Within a mean-field microkinetic model on rev-vdW-DF2 (worse than guessing on published processes), the Mo5Si3 film grown by thermal ALD from sequential MoI4 and SiH3N(CH3)2 exposures, in that order, on Si-terminated Mo5Si3(110) (doses: 10 Pa for 2 s then 100 Pa for 10 s, with 5 s purges) (remark: this model missed its lab check; growth from the precursor alone may be false; some by-products' volatility is assumed; no growth of Mo5Si3, with solid SiC favoured; that may be false, as this functional puts deposition too far uphill) is found to have a net Mo GPC at 200 °C of 0.00 atoms/nm² and a net Si GPC at 200 °C of 0.00 atoms/nm².

thermal ALD of MoSi2 on Si-terminated hexagonal MoSi2(10-11) from Mo((CH3)3CN)2(N(CH3)2)2, then SiHCl3, then H2 (doses: 10 Pa for 2 s then 100 Pa for 10 s then 100 Pa for 10 s, with 5 s purges) was studied in a mean-field microkinetic model on RPBE//rev-vdW-DF2 (worse than guessing on published processes) (remark: this model missed its lab check; growth from the precursor alone may be false; the model has no sink for the precursor's carbon, so any that stays limits growth; some by-products' volatility is assumed; saturation is unsure, as dense layers rebuild the surface; no growth of MoSi2; that may be false, as this functional puts deposition too far uphill), where its net Mo GPC at 100 °C equals 0.00 atoms/nm², its net Si GPC at 100 °C equals 0.00 atoms/nm², its net Mo GPC at 200 °C equals 0.00 atoms/nm², its net Si GPC at 200 °C equals 0.00 atoms/nm², its net Mo GPC at 300 °C equals 0.00 atoms/nm² and its net Si GPC at 300 °C equals 0.00 atoms/nm².